## Cl(0.5 ML, fourfold hollow)/Cu(100) in a c(2×2) structure, MoO2Cl2 adsorbed, 1.01 nm² slab cell, gas phase at 10 Pa
transition-state theory on optB88-vdW//r²SCAN+rVV10 results
remark: not checked against measurements
log10 of the equilibrium fractional coverage by the intact molecule, ignoring reactions (250 °C): -8.5